r²SCAN+rVV10//rev-vdW-DF2 gives the reaction MoO(N(CH3)2)* → MoO* + N(CH3)2* on Mo(110) (remark: the same calculation in rev-vdW-DF2 missed its lab check; no saddle, as the path falls straight to the products) an energy of the proposed path's top above the adsorbed reactant of 0.51 eV.